DFT results

Q: What does HSE06 give for Li2SrCu2P2 [P6_3/mmc]?
A: The average volume per atom is 17 A^3/atom.

Task: estimate the r2SCAN result for B2AsP [I-42d].
Answer: net magnetic moment μ 0.0 μ_B/atom

Task: estimate the r2SCAN result for Ba2TiReO6 [P4/mmm].
Answer: maximum local magnetic moment 1.11 μB, Js 0.00 T and FM stabilisation energy against the most favourable competing order -363 meV per magnetic atom

Task: estimate the r2SCAN result for ThRu2P2 [I4/mmm].
Answer: average volume per atom 17 A^3/atom

Q: What does r2SCAN+rVV10 give for CdI2-type VI2 [P-3m1]?
A: The net magnetic moment μ is 0.0 μ_B/atom.

Task: estimate the r2SCAN result for ScB3C3 [Pm-3n].
Answer: formation energy from the elements 0.0 eV atom⁻¹

Q: What does r2SCAN give for Sr3MnRuO7 [I4mm]?
A: The formation energy from the elements is -2.5 eV atom⁻¹.

Q: What does PBE give for SmLuO3 [Cm]?
A: The average volume per atom is 14 A^3/atom.

Task: estimate the r2SCAN+U result for Bi2FeAlO6 [R3].
Answer: maximum local magnetic moment 3.95 μB, Js 0.00 T and FM stabilisation energy against the most favourable competing order -11 meV per magnetic atom

Q: What does r2SCAN give for La2MnSi2H2 [Cmcm]?
A: The formation energy from the elements is -0.7 eV atom⁻¹.

Task: estimate the r2SCAN+rVV10 result for Cu3Mg(OH)6Cl2 [P-3m1].
Answer: ρ_calc 3.39 g/cc, decomposition energy ΔEd (compound minus competing phases) -20 meV per atom and cohesive energy (E_coh) 3.90 eV atom⁻¹

Task: estimate the r2SCAN result for Eu2Pd6Cu [Fm-3m].
Answer: ρ_calc 10.10 g/cc, cohesive energy (E_coh) 4.13 eV atom⁻¹ and electronic DOS g(EF) 1.36 per eV per atom